Simulation summary

At the r²SCAN with HSE06 band edges level, crystalline HfNb deposited on Al2O3, with 7 O/nm² at the interface (remark: a learned potential made the glass; doubtful) shows a hole barrier of 5.049 eV.
According to r²SCAN with HSE06 band edges, W3Zr deposited on SiO2 (remark: a learned potential made the glass; doubtful) has a hole barrier of 5.487 eV.
At the r²SCAN with HSE06 band edges level, Cu3Al deposited on ZrO2 (remark: a learned potential made the glass; doubtful) shows a hole barrier of 3.988 eV.
According to r²SCAN+rVV10 with HSE06 band edges, Fm-3m NbN(100) deposited on Pnma BiF3(010) (remark: this method failed a lab check: a barrier's change between two metals on one substrate) has a hole barrier of 5.36 eV.
According to r²SCAN with HSE06 band edges, CoRh deposited on HfO2 (remark: a learned potential made the glass; doubtful) has a hole barrier of 3.252 eV.
According to r²SCAN with HSE06 band edges, crystalline Ta3MoC4 on amorphous ZrO2 with 7 O/nm² between them (remark: a learned potential made the glass; doubtful) has a hole barrier of 3.959 eV.
According to r²SCAN with HSE06 band edges, Re3Nb deposited on HfSiO4 (remark: a learned potential made the glass; doubtful) has a hole barrier of 4.796 eV.
According to r²SCAN with HSE06 band edges, RhRu deposited on HfO2 (remark: a learned potential made the glass; doubtful) has a hole barrier of 3.362 eV.
According to r²SCAN with HSE06 band edges, crystalline W3TiN4 deposited on Al2O3, with 2 O/nm² at the interface (remark: a learned potential made the glass; doubtful) has a hole barrier of 4.241 eV.
According to r²SCAN with HSE06 band edges, largely disordered CaCr deposited on Al2O3 (remark: a learned potential made the glass; doubtful) has a hole barrier of 5.232 eV.
According to r²SCAN with HSE06 band edges, largely disordered Mg deposited on HfO2, with 4.5 O/nm² at the interface (remark: a learned potential made the glass; doubtful) has a hole barrier of 4.593 eV.
According to r²SCAN with HSE06 band edges, crystalline Ta3WN4 deposited on HfSiO4, with 7 O/nm² at the interface (remark: a learned potential made the glass; doubtful) has a hole barrier of 2.958 eV.